Calculated properties

At the PBEsol level, paraelectric Bi2O9SrTa2 [I4/mmm] (ε_biax = -3% in the (001) plane) (remark: doubtful: two programs disagree under PBEsol) shows a strain-induced change in total energy of 28.23 meV atom⁻¹. According to PET-OMat-S (machine-learned potential), 4H-SZn (ε_biax = -1.5% in the (0001) plane) has a strain-induced change in total energy of 4.283 meV atom⁻¹ and an average of the two in-plane principal stresses (tension taken as positive) of -2.268 GPa.